First-principles data

compound; case; method; remark; result
clean TiN(100) surface; reaction RuCpEt(CO)2 → Ru(C5H5)(CO)2* + Et* (RuCpEt(CO)2 = dicarbonyl(cyclopentadienyl)(ethyl)ruthenium), 1.16 nm² cell, gas at 10 Pa; transition-state theory on r2SCAN+rVV10; "this method missed its lab check on sticking probabilities; a structure isn't fully relaxed"; "log10 of the net rate per site in s⁻¹, ignoring competing reactions (150 °C) -1.7; log10 of the net rate per site in s⁻¹, ignoring competing reactions (250 °C) 1.5; log10 of the net rate per site in s⁻¹, ignoring competing reactions (350 °C) 2.3; log10 of the net rate per site in s⁻¹, ignoring competing reactions (450 °C) 1.8"
hydroxylated m-HfO2(-111) (2.3 terminal OH/nm², 2.3 bridging OH/nm²); "reaction [C4H9S]* + HfCl4 → Cl* + [C4H9S]HfCl3 at a full inhibitor layer of butanethiol (bound by BuSH + OH* → C4H9S* + H2O; 3.8 per nm²), less one molecule per cell,, 1.31 nm² cell"; HSE06-D3(BJ)//r2SCAN+rVV10; not checked against measurements; reaction energy (from the separated reactants to the separated products) 0.68 eV
a-Al2O3 (7.2 OH/nm²); reaction O-H* + GaCl3 → O-GaCl2* + HCl, 1.11 nm² cell, gas at 10 Pa; transition-state theory on r2SCAN+rVV10; "this method missed its lab check on sticking probabilities; includes a surface proton's move; one patch of a glass that a learned potential made; other bonds change too; the saddle covers only part of the step; the slab has a lower form"; log10 of the rate constant of the reaction from the adsorbed state in s⁻¹ (250 °C) 0.3
bare Ru(0001); "reaction [C4H9S]* + Ru(acac)3 → acac* + [C4H9S]Ru(acac)2 (Ru(acac)3 = tris(acetylacetonato)ruthenium) at a full inhibitor layer of butanethiol (bound by BuSH → C4H9S* + ½ H2; 5.7 per nm²), 1.57 nm² cell"; optB88-vdW//r2SCAN+rVV10; "not checked against measurements; a surface atom is drawn up, over an unknown barrier; an inhibitor lifts off the surface, over an unknown barrier; includes a rearrangement of the surface; its electronic state is in doubt; the top may be a constrained point on the way into the layer"; transition-state energy (relative to the separated reactants) 6.21 eV